Computed values

| Formula | Symmetry | Functional | Result |
|---|---|---|---|
| Sc6P3SeS2 | C2/m | r²SCAN | average atomic basin volume of scandium from Bader analysis 10.7 Å3; average atomic basin volume of phosphorus from Bader analysis 26.8 Å3; average atomic basin volume of selenium from Bader analysis 28.1 Å3; average atomic basin volume of sulfur from Bader analysis 26.0 Å3 |
| NpMg5N5 | C2/m | r²SCAN | average atomic basin volume of magnesium from Bader analysis 5.4 Å3; average atomic basin volume of neptunium from Bader analysis 14.2 Å3; average atomic basin volume of nitrogen from Bader analysis 17.0 Å3 |
| MoPaO5 | C2/c | r²SCAN | average atomic basin volume of protactinium from Bader analysis 15.7 Å3; average atomic basin volume of molybdenum from Bader analysis 9.3 Å3; average atomic basin volume of oxygen from Bader analysis 14.4 Å3 |
| Mn4MoZr | F-43m | r²SCAN | average atomic basin volume of zirconium from Bader analysis 14.3 Å3; average atomic basin volume of molybdenum from Bader analysis 20.0 Å3; average atomic basin volume of manganese from Bader analysis 14.2 Å3 |
| Ga7Au2Ca3 | R-3m | r²SCAN | average atomic basin volume of calcium from Bader analysis 14.4 Å3; average atomic basin volume of gold from Bader analysis 23.9 Å3; average atomic basin volume of gallium from Bader analysis 20.7 Å3 |
| Ni2YBaP2 | P-3m1 | r²SCAN | average atomic basin volume of barium from Bader analysis 25.4 Å3; average atomic basin volume of yttrium from Bader analysis 14.4 Å3; average atomic basin volume of nickel from Bader analysis 15.7 Å3; average atomic basin volume of phosphorus from Bader analysis 22.3 Å3 |
| ordered LaNi2Sb1.5P0.5 | P-4m2 | r²SCAN | average atomic basin volume of lanthanum from Bader analysis 21.4 Å3; average atomic basin volume of nickel from Bader analysis 14.6 Å3; average atomic basin volume of antimony from Bader analysis 23.6 Å3; average atomic basin volume of phosphorus from Bader analysis 19.4 Å3 |
| Zn6Ag6Y | Immm | r²SCAN | average atomic basin volume of yttrium from Bader analysis 16.1 Å3; average atomic basin volume of silver from Bader analysis 19.1 Å3; average atomic basin volume of zinc from Bader analysis 14.1 Å3 |
| AlGaAcH | P3m1 | r²SCAN | average atomic basin volume of actinium from Bader analysis 26.1 Å3; average atomic basin volume of gallium from Bader analysis 33.0 Å3; average atomic basin volume of aluminum from Bader analysis 11.6 Å3; average atomic basin volume of hydrogen from Bader analysis 8.9 Å3 |
| molybdenum | Pm-3n | r²SCAN | average atomic basin volume of molybdenum from Bader analysis 15.9 Å3 |
| HgAcCsTe3 | Cmcm | r2SCAN+rVV10 | average atomic basin volume of cesium from Bader analysis 39.9 Å3; average atomic basin volume of mercury from Bader analysis 28.3 Å3; average atomic basin volume of actinium from Bader analysis 26.9 Å3; average atomic basin volume of tellurium from Bader analysis 49.7 Å3 |
| Au5AgSi | P4/mmm | r²SCAN | average atomic basin volume of silver from Bader analysis 15.5 Å3; average atomic basin volume of gold from Bader analysis 19.4 Å3; average atomic basin volume of silicon from Bader analysis 10.3 Å3 |
| ErKP2S7 | P21/c | r²SCAN | average atomic basin volume of potassium from Bader analysis 22.6 Å3; average atomic basin volume of erbium from Bader analysis 15.1 Å3; average atomic basin volume of phosphorus from Bader analysis 10.0 Å3; average atomic basin volume of sulfur from Bader analysis 29.6 Å3 |
| CsNaMnBr4 | P21/m | r2SCAN+U+rVV10 | average atomic basin volume of cesium from Bader analysis 39.1 Å3; average atomic basin volume of sodium from Bader analysis 10.5 Å3; average atomic basin volume of manganese from Bader analysis 14.4 Å3; average atomic basin volume of bromine from Bader analysis 42.4 Å3 |
| PtMgTe | F-43m | r²SCAN | average atomic basin volume of magnesium from Bader analysis 6.2 Å3; average atomic basin volume of platinum from Bader analysis 28.5 Å3; average atomic basin volume of tellurium from Bader analysis 29.5 Å3 |
| ZnPd6V2 | Fmmm | r²SCAN | average atomic basin volume of vanadium from Bader analysis 9.8 Å3; average atomic basin volume of palladium from Bader analysis 16.8 Å3; average atomic basin volume of zinc from Bader analysis 11.2 Å3 |
| Sn3As | Pmm2 | r2SCAN+rVV10 | average atomic basin volume of tin from Bader analysis 26.1 Å3; average atomic basin volume of arsenic from Bader analysis 27.5 Å3 |
| Ba7Al4Sn9 | Fmm2 | r²SCAN | average atomic basin volume of barium from Bader analysis 31.1 Å3; average atomic basin volume of aluminum from Bader analysis 18.9 Å3; average atomic basin volume of tin from Bader analysis 43.9 Å3 |
| PdRuTi2 | P4/mmm | r²SCAN | average atomic basin volume of titanium from Bader analysis 9.7 Å3; average atomic basin volume of ruthenium from Bader analysis 20.2 Å3; average atomic basin volume of palladium from Bader analysis 20.4 Å3 |
| Zn5Ag4Sc2 | Fmmm | r²SCAN | average atomic basin volume of scandium from Bader analysis 12.9 Å3; average atomic basin volume of silver from Bader analysis 22.0 Å3; average atomic basin volume of zinc from Bader analysis 16.9 Å3 |
| Co2RuIr | I-4m2 | r²SCAN | average atomic basin volume of cobalt from Bader analysis 10.0 Å3; average atomic basin volume of ruthenium from Bader analysis 13.8 Å3; average atomic basin volume of iridium from Bader analysis 16.2 Å3 |
| LaPt3Sb | I4mm | r²SCAN | average atomic basin volume of lanthanum from Bader analysis 20.8 Å3; average atomic basin volume of platinum from Bader analysis 21.3 Å3; average atomic basin volume of antimony from Bader analysis 20.2 Å3 |
| V3Pd5 | Cmmm | r²SCAN | average atomic basin volume of vanadium from Bader analysis 10.7 Å3; average atomic basin volume of palladium from Bader analysis 17.0 Å3 |
| SrNiCu | P-6m2 | r²SCAN | average atomic basin volume of strontium from Bader analysis 19.3 Å3; average atomic basin volume of nickel from Bader analysis 21.8 Å3; average atomic basin volume of copper from Bader analysis 21.4 Å3 |
| C8H7ClO3 | P21 | r2SCAN+rVV10 | average atomic basin volume of carbon from Bader analysis 9.6 Å3; average atomic basin volume of hydrogen from Bader analysis 5.1 Å3; average atomic basin volume of oxygen from Bader analysis 16.9 Å3; average atomic basin volume of chlorine from Bader analysis 29.7 Å3 |
| Ru2ZrY | Fm-3m | r²SCAN | average atomic basin volume of yttrium from Bader analysis 13.4 Å3; average atomic basin volume of zirconium from Bader analysis 14.0 Å3; average atomic basin volume of ruthenium from Bader analysis 22.9 Å3 |
| AgLaSrS3 | Pnma | r²SCAN | average atomic basin volume of silver from Bader analysis 19.5 Å3; average atomic basin volume of strontium from Bader analysis 19.0 Å3; average atomic basin volume of lanthanum from Bader analysis 21.3 Å3; average atomic basin volume of sulfur from Bader analysis 28.2 Å3 |
| L21 AlFeCo2 | - | r²SCAN | average atomic basin volume of cobalt from Bader analysis 14.6 Å3; average atomic basin volume of iron from Bader analysis 10.9 Å3; average atomic basin volume of aluminum from Bader analysis 5.3 Å3 |
| AlMo6Ti2 | C2/m | r²SCAN | average atomic basin volume of titanium from Bader analysis 10.3 Å3; average atomic basin volume of molybdenum from Bader analysis 18.1 Å3; average atomic basin volume of aluminum from Bader analysis 11.6 Å3 |
| Ga4Ni6Y | P-6m2 | r²SCAN | average atomic basin volume of yttrium from Bader analysis 14.8 Å3; average atomic basin volume of nickel from Bader analysis 13.3 Å3; average atomic basin volume of gallium from Bader analysis 13.5 Å3 |
| Ba2Zn2Ga2Cr7Sn2O22 | P-3m1 | r2SCAN+U | average atomic basin volume of barium from Bader analysis 22.8 Å3; average atomic basin volume of zinc from Bader analysis 10.5 Å3; average atomic basin volume of gallium from Bader analysis 8.7 Å3; average atomic basin volume of chromium from Bader analysis 7.4 Å3; average atomic basin volume of tin from Bader analysis 9.9 Å3; average atomic basin volume of oxygen from Bader analysis 12.3 Å3 |
| Y4CPS2 | P2/m | r²SCAN | average atomic basin volume of yttrium from Bader analysis 14.7 Å3; average atomic basin volume of carbon from Bader analysis 22.3 Å3; average atomic basin volume of phosphorus from Bader analysis 28.4 Å3; average atomic basin volume of sulfur from Bader analysis 27.6 Å3 |